Computed values

| Crystal | Case | Functional | Remark | Result |
|---|---|---|---|---|
| monoclinic ZrO2 (P21/c) (111) surface | with water at a chemical potential of -1.5 eV from a free molecule's energy at 0 K, lowest termination found | r2SCAN+rVV10 | this method missed its lab check | surface energy 1.44 J/m² |
| (111) surface of non-polar orthorhombic (Pbcn) Hf0.5Zr0.5O2 | bare, lowest termination found | r2SCAN+rVV10 | not checked against measurements | surface energy 1.61 J/m² |
| (100) surface of tetragonal (P42/nmc) HfO2 | indexed on the primitive cell, with water at a chemical potential of -1.5 eV from a free molecule's energy at 0 K, lowest termination found | r2SCAN+rVV10 | this method missed its lab check | surface energy 1.59 J/m² |
| the (210) surface of brookite (Pbca) TiO2 | long axis a, with water at a chemical potential of -1.5 eV from a free molecule's energy at 0 K, lowest termination found | r2SCAN+rVV10 | not checked against measurements | surface energy 1.13 J/m²; water coverage 0 H2O per nm² |